DFT results

HSE06 on r2SCAN geometries run on amorphous In-Ga-Zn oxide (In:Ga:Zn = 2:1:3), O atom (bonded to 2 In and 1 Ga at 1.83 to 2.16 Å), defect-free, quenched sample 5 (remark: such values missed their lab check; a learned potential made the glass) finished: quadrupole coupling C_Q of ¹⁷O = 4.11 MHz
HSE06 on r2SCAN geometries run on amorphous InGaO_x (In/Ga = 2/1), O atom (bonded to 2 In and 1 Ga; to 3 In and 1 Ga without the defect; 2.14 Å from the defect) at an O vacancy (charge +2; the missing O was bonded to 2 In and 1 Ga; nearest metals Ga at 2.1 Å, In at 2.3 Å, In at 2.4 Å, In at 3.4 Å and In at 3.6 Å) (remark: such values missed their lab check; a learned potential made the glass) finished: quadrupole coupling C_Q of ¹⁷O = 4.17 MHz
HSE06 on r2SCAN geometries run on amorphous InZnO_x (In/Zn = 1/3), O atom (bonded to 4 Zn at 1.92 to 2.04 Å), quenched structure 6, no defects (remark: such values missed their lab check; a learned potential made the glass) finished: quadrupole coupling C_Q of ¹⁷O = -1.53 MHz
r²SCAN run on amorphous InZnO_x (In/Zn = 1/2), O atom (bonded to 2 In and 2 Zn; 3.52 Å from the defect) at an O vacancy (charge +2; the missing O was bonded to 4 Zn; nearest metals Zn at 2.0 Å, Zn at 2.4 Å, Zn at 2.8 Å, Zn at 2.8 Å and Zn at 3.1 Å) (remark: such values missed their lab check; a learned potential made the glass; includes a lasting rearrangement of the glass) finished: quadrupole coupling C_Q of ¹⁷O = 1.97 MHz, field-gradient asymmetry η = 0.86
HSE06 on r2SCAN geometries run on a-In–Ga–Zn–O with cation ratio In:Ga:Zn = 5:1:6, O atom (bonded to 1 In and 3 Zn at 1.89 to 2.12 Å), quenched structure 7, no defects (remark: such values missed their lab check; a learned potential made the glass) finished: quadrupole coupling C_Q of ¹⁷O = 3.32 MHz
r²SCAN run on a-In–Ga–Zn–O with cation ratio In:Ga:Zn = 3:1:1, O atom (bonded to 1 In, 1 Ga and 2 Zn; 3.14 Å from the defect) at interstitial H (charge -1; as H on metal; nearest metals Zn at 1.6 Å, Ga at 1.8 Å, In at 3.1 Å, In at 3.3 Å and In at 3.3 Å) (remark: such values missed their lab check; a learned potential made the glass; usually not the lowest form at this charge) finished: quadrupole coupling C_Q of ¹⁷O = -2.44 MHz, field-gradient asymmetry η = 0.33
r²SCAN run on amorphous form of In2O3, O atom (bonded to 4 In; 2.78 Å from the defect) at an O vacancy holding one H (charge +1; as H on metal; the missing O was bonded to 4 In; nearest metals In at 2.3 Å, In at 2.4 Å, In at 2.5 Å, In at 2.6 Å and In at 3.5 Å) (remark: such values missed their lab check; a learned potential made the glass) finished: quadrupole coupling C_Q of ¹⁷O = 2.76 MHz, field-gradient asymmetry η = 0.48
LAK on r2SCAN geometries run on amorphous In-Zn oxide (In:Zn = 2:1), O atom (bonded to 3 In; 2.91 Å from the defect) at interstitial H (charge -1; as H on metal; nearest metals Zn at 1.7 Å, In at 1.9 Å, In at 2.7 Å, In at 3.1 Å and In at 3.2 Å) (remark: such values missed their lab check; a learned potential made the glass; usually not the lowest form at this charge) finished: quadrupole coupling C_Q of ¹⁷O = 3.85 MHz